Calculated properties

## Rb3MgH5 [No. 140], Sb(Mg), site fraction 1/4
r²SCAN results
M_tot per cell: 1 μ_B
largest local magnetic moment (spin contribution): 0.242 μ_B

## ordered W0.5Mo0.5S0.25Te1.75 [No. 156], neutral V(Te) (site 5 of 7), 36 atoms/cell
rVV10 results
M_tot per cell: 2.01 μ_B
largest local magnetic moment (spin contribution): 0.588 μ_B

## BaZnP2O7 [No. 2], Ga(Zn), site fraction 1/4
WC results
M_tot per cell: 1 μ_B
largest local magnetic moment (spin contribution): 0.513 μ_B

## ordered Sc0.625In0.25Ga0.125N [No. 8], neutral V(In) (site 2 of 2), 32 atoms/cell
GGA-PBEsol results
remark: doubtful: the moment doesn't fit the electron count, so bands are partly filled on this k-mesh
M_tot per cell: 0.551 μ_B
largest local magnetic moment (spin contribution): 0.095 μ_B